Calculated properties

Compound, System, Method, "Bader net atomic charge on the reacting Fe atom, transition state [e]", "Bader net atomic charge on the reacting N atom, transition state [e]", "Bader net atomic charge on the reacting H atom, transition state [e]"
"hydroxylated (101) surface of α-cristobalite SiO2, 4.9 OH nm⁻², all single silanols", "reaction O-Fe(C5H5)* + NH3 → O-Fe(NH2)* + CpH (co-reactant's ligand exchange; following O-H* + FeCp2 → O-Fe(C5H5)* + CpH; the grafted Fe is bonded to one O and one OH of the surface), 1.63 nm² cell", r2SCAN+rVV10, 1.37, -1.24, 0.29